Computed values

- orthorhombic MoIr$_{5}$ [Cmmm, orthorhombic], P = 16 GPa: r2SCAN longest distance from Ir to its first shell of neighbours 2.776 Å, change in volume -3.947 %
- TiIr [Cmmm], +0.75% biaxial strain in the (001) plane: r2SCAN longest distance from Ir to its first shell of neighbours 3.092 Å, strain normal to the (001) plane -0.451 %